Calculations on MgCd2Zn2S5 (space group R3m) (at 6 GPa) with WC yield a computed band gap of 1.85 eV.